First-principles data

r2SCAN gives B2 YRh (Pm3̄m) a shear modulus of 35 GPa and a modulus of elasticity of 96 GPa. r2SCAN+rVV10 predicts that NbAs(103) [I4₁md]/TaAs(103) [I4₁md] has a W_sep of 2.17 J/m^2, a shortest interatomic distance across the interface of 2.65 angstrom and a contact potential difference (CPD) of 0.0301 eV.